DFT results

Hg-Ag-Pd compound Hg4Ag4Pd [#139]
functional: OFR2
remark: doubtful: it includes the strain energy of another functional's geometry
alloy formation enthalpy from the I4/mmm parent compounds Hg4Ag5 and Hg4Pd5: -11.43 meV per atom